DFT results

ωB97M-V//ωB97X-D3(BJ) predicts that gaseous SiCl3(hmds) (name: (bis(trimethylsilyl)amino)trichlorosilane) has a Cl 3p share of the extra electron's orbital in the relaxed anion of 36 %, a Si 3p share of the extra electron's orbital in the relaxed anion of 28 %, a Si 3s share of the extra electron's orbital in the relaxed anion of 27 % and a root-mean-square radius of the extra electron's orbital in the relaxed anion of 2.1 Å.